Compound & Symmetry & Functional & Plasma frequency [eV] & Rms Fermi velocity [×10⁵ m/s] & Resistivity times mean free path [×10⁻¹⁶ Ω m²] & Lowest plasma frequency [eV] & Highest plasma frequency [eV] & Resistivity times mean free path along best axis [×10⁻¹⁶ Ω m²] \\
\hline
rhombohedral CaLa$_3$Ni$_8$ & R3m & r2SCAN & 2.57 & 2.60 & 20.9 & 2.54 & 2.58 & 20.4 \\
rhombohedral C$_3$Hf$_4$N$_2$Sc & R$\bar{3}$m & r2SCAN & 4.21 & 7.57 & 22.0 & 3.11 & 4.67 & 18.7 \\
monoclinic C$_2$NNb$_8$ & C2/m & r2SCAN & 3.47 & 3.70 & 15.9 & 3.34 & 3.64 & 14.6 \\
Co2Pd5Pt4 & P2/m & r2SCAN & 4.44 & 3.45 & 10.6 & 3.38 & 5.88 & 6.27 \\
orthorhombic Au$_8$Cu$_3$Zn$_2$ & Cmmm & r2SCAN & 6.42 & 10.7 & 13.6 & 6.25 & 6.65 & 13.0 \\
orthorhombic tricopper silicide (Cu$_3$Si) & Pmm2 & r2SCAN & 7.42 & 9.83 & 9.02 & 7.07 & 7.60 & 8.53 \\
rhombohedral S$_3$Sc$_8$Se$_4$Si & R$\bar{3}$m & r2SCAN & 3.58 & 4.50 & 18.7 & 2.86 & 3.90 & 15.9 \\
orthorhombic CTeZr$_3$ & Cmcm & r2SCAN & 2.56 & 4.13 & 32.2 & 1.99 & 2.90 & 24.7 \\